cubic Pd7Gd (space group #225) / r2SCAN / E_form: -0.4 eV/atom
hexagonal Pa3LiSb5 (space group #193), spin polarization neglected / r2SCAN+rVV10 / crystal density: 9.78 g cm⁻³ / E_coh: 4.66 eV/atom / density of states at the Fermi energy: 1.818 per eV per atom
orthorhombic MnAgLiTe2 (space group #43) / a study of an altermagnet's splitting in HSE06 (with r2SCAN's k-mesh correction) (remark: from a coarse k-mesh) / mean AM spin splitting at the HSE06 level: 0.052 eV
tetragonal Mn3Ba2P2O2 (space group #139) / r2SCAN / largest atom-resolved magnetic moment: 3.87 μ_B / μ0M: 0.00 T / abs(P(EF)): 0.0 % / energy gain of the FM state over the most stable alternative spin configuration: -336 meV per magnetic atom
orthorhombic Cs3FeO5As (space group #46) / r2SCAN+U / crystal density: 4.35 g cm⁻³ / formation energy with respect to competing phases: 158 meV atom⁻¹
rhombohedral FeLiF6 (space group #148) / r2SCAN+U / theoretical band gap: 2.5 eV
orthorhombic VLiRb2O4 (space group #36) / HSE06 / theoretical Eg (direct): 5.68 eV
tetragonal Ba3Sr2Fe3O12 (space group #123) / r2SCAN+U / theoretical band gap: 0.0 eV
cubic LiBrF6 (space group #225) / r2SCAN / V/N: 15 A^3/atom
hexagonal Cu3Ba2KAs3 (space group #189) / PBE / crystal density: 5.32 g cm⁻³ / formation energy with respect to competing phases: 6 meV atom⁻¹ / E_coh: 3.29 eV/atom / density of states at the Fermi energy: 0.21 per eV per atom
LaHCl2 (space group P63/mmc) / HSE06 / theoretical Eg (direct): 5.89 eV / crystal density: 3.42 g cm⁻³
BiInS3 (space group Pnma) / r2SCAN / E_form: -0.6 eV/atom